compound & symmetry & system & theory & remark & lowest zone-center optical phonon frequency (negative if imaginary) [cm-1] \\
\hline
monoclinic TiSi$_3$Ge$_4$ & Pm & - & r2SCAN & - & 68.67 \\
WTa2Pt & P4/mmm & - & EAM (force field) & doubtful: it relaxed to a cell whose proportions differ from the given one's by over 8% & 70.27 \\
tetragonal Zn$_4$HfSc & P4/mmm & - & HSE06 & - & 84.31 \\
orthorhombic PdSe$_2$F & C222$_1$ & +3% uniaxial strain along [100] & r2SCAN & - & 62.35 \\
monoclinic CdSr$_2$I$_6$ & C2/m & on the lattice of Sr2MgI6 & rVV10 & - & 13.20 \\
trigonal V$_3$SnCGe$_3$ & P3m1 & on the lattice of SnSi3CGe3 & r2SCAN & - & -54.01 \\
tetragonal Bi$_4$GaIn$_3$ & P$\bar{4}$m2 & - & PBEsol & - & 19.18 \\
trigonal YCsS$_2$O$_8$ & P$\bar{3}$m1 & - & SevenNet-0 (machine-learned potential) & - & -34.74 \\
monoclinic Nb$_3$Ta$_3$As$_3$Sb$_2$P & C2 & -1.5% biaxial strain in the (001) plane & PBEsol & - & 83.59 \\
rhombohedral RhV$_2$C & R3m & - & PET-OMAD-S (machine-learned potential) & - & 121.6 \\
monoclinic AlIn$_3$NP$_3$ & Cm & - & PBEsol & - & 53.36 \\
monoclinic Pt$_2$AlSi$_2$ & C2/m & - & PBEsol & - & 52.46 \\